DFT results

## Cu (Fm-3m, #225), decohesion at a (111) layer of interstitial fluorine atoms, F coverage 4.52 atoms nm⁻² or 1 per 4 primitive 1×1 cells, no net cell charge, cleavage through a 2.06 Å interlayer gap
PBEsol on rescaled r2SCAN geometries results
remark: not checked against measurements
change in the relaxed work of separation per F atom (its segregation energy from the crystal to the new surface, negative if it embrittles): -3.36 eV
relative change in the relaxed work of separation (from the pure crystal's): -74.5 %
relaxed work of separation (both faces together): 0.840 J/m²